Calculated properties

Co$_{3}$FeCa$_{2}$Si$_{4}$ (C222, #21) by PBEsol+SOC (remark: doubtful: it includes the strain energy of another functional's geometry) → mixing energy relative to CaFe$_{2}$Si$_{2}$ and CaCo$_{2}$Si$_{2}$ in the I4/mmm structure -19.55 meV/atom
CaFeCoSi2 (I-4m2) by PBEsol+SOC (remark: doubtful: it includes the strain energy of another functional's geometry) → mixing energy relative to CaFe$_{2}$Si$_{2}$ and CaCo$_{2}$Si$_{2}$ in the I4/mmm structure -35.48 meV/atom